Simulation summary

Cd2 Ge1 Sc1 [P4/mmm] was studied in LDA (remark: doubtful), where its average electron speed at the Fermi level equals 7.235 10⁵ m/s. Within SCAN, CsCl-type MnPd (+2.4% biaxial strain in (001), no Poisson relaxation) (remark: not the ground state; doubtful) is found to have an average electron speed at the Fermi level of 5.696 10⁵ m/s. Within HSE06, Ga1 In1 Ir2 [P4/mmm] (remark: doubtful) is found to have an average electron speed at the Fermi level of 9.282 10⁵ m/s. Within HSE06, Ga2 Sr1 Y1 [Amm2] is found to have an average electron speed at the Fermi level of 3.765 10⁵ m/s. Within revTPSS, Nb2MnRu [Fm-3m] is found to have an average electron speed at the Fermi level of 3.307 10⁵ m/s. Within LDA, MgY2Rh [P4/mmm] (remark: doubtful) is found to have an average electron speed at the Fermi level of 3.466 10⁵ m/s. Within HSE06, InZn2 [I4/mmm] (remark: doubtful) is found to have an average electron speed at the Fermi level of 16.43 10⁵ m/s. Cu2 Ni1 Pt1 [P4/mmm] was studied in LDA, where its average electron speed at the Fermi level equals 2.485 10⁵ m/s. V1 W3 [P4/mmm] was studied in vdW-DF, where its average electron speed at the Fermi level equals 6.810 10⁵ m/s. Within PBEsol, InBi [P4/nmm] (+1.6% biaxial strain in the (001) plane) is found to have an average electron speed at the Fermi level of 6.705 10⁵ m/s and an average in-plane normal stress (+ tensile, − compressive) of 0.867 GPa. Au1 Sn2 Zr1 [P4/mmm] (cell parameters taken from ZrAuGe2) was studied in PBEsol (remark: doubtful), where its average electron speed at the Fermi level equals 5.303 10⁵ m/s. Within LDA, Al1 Zn3 [R-3m] ((0001) in-plane biaxial strain of +3%) (remark: doubtful) is found to have an average electron speed at the Fermi level of 14.10 10⁵ m/s. Within HSE06, Ba1 Ca1 Ga1 Pt1 [R3m] (remark: doubtful) is found to have an average electron speed at the Fermi level of 3.794 10⁵ m/s. LaScS2 [R3m] (on the lattice of LaYS2) was studied in HSE06 (remark: doubtful), where its average electron speed at the Fermi level equals 3.295 10⁵ m/s. Within r²SCAN, Si1 Ta1 [Cmcm] (remark: doubtful) is found to have an average electron speed at the Fermi level of 6.044 10⁵ m/s. Pt1 Sr1 Zn1 [P-6m2] was studied in r²SCAN (remark: doubtful), where its average electron speed at the Fermi level equals 6.632 10⁵ m/s. Al2 Y1 [I4/mmm] was studied in optB88-vdW (remark: doubtful), where its average electron speed at the Fermi level equals 4.945 10⁵ m/s. Within HSE06, tetra-auricupride (AuCu) (-2.4% strain applied along the [001] axis) (remark: doubtful) is found to have an average electron speed at the Fermi level of 11.92 10⁵ m/s. MoGe [Pm-3m] (on the lattice of MoSi) was studied in HSEsol (remark: doubtful), where its average electron speed at the Fermi level equals 5.430 10⁵ m/s. Within PBEsol, LuCoC2 [Amm2] (+1.5% shear strain between [001] and [010]) (remark: doubtful) is found to have an average electron speed at the Fermi level of 2.512 10⁵ m/s. Within r²SCAN, Cu1 Pd1 Sb2 [P-3m1] (remark: doubtful) is found to have an average electron speed at the Fermi level of 7.311 10⁵ m/s. Within LDA+SOC, Ag3 Cd1 [P-6m2] (remark: doubtful) is found to have an average electron speed at the Fermi level of 11.61 10⁵ m/s. Within rSCAN, Ni1 Ru1 Ti1 Zn1 [Pmmm] (cell parameters taken from ScRuNiZn) is found to have an average electron speed at the Fermi level of 3.397 10⁵ m/s and a largest on-site spin moment of 0.000 Bohr magnetons. Within SG4, Rh1 Ti2 [I4/mmm] is found to have an average electron speed at the Fermi level of 4.058 10⁵ m/s.